Calculated properties

ordered Zn<sub>0.75</sub>Cd<sub>0.25</sub>S in No. 221; PBEsol (remark: doubtful: the cell and its end members may not have kept one structure); enthalpy of mixing ΔH<sub>mix</sub> from the Fm-3m end members CdS and ZnS: 46.53 meV per atom
ordered Zn<sub>0.25</sub>Cd<sub>0.75</sub>S in No. 221; HSE06 (remark: doubtful: the cell and its end members may not have kept one structure); enthalpy of mixing ΔH<sub>mix</sub> from the Fm-3m end members CdS and ZnS: 36.48 meV per atom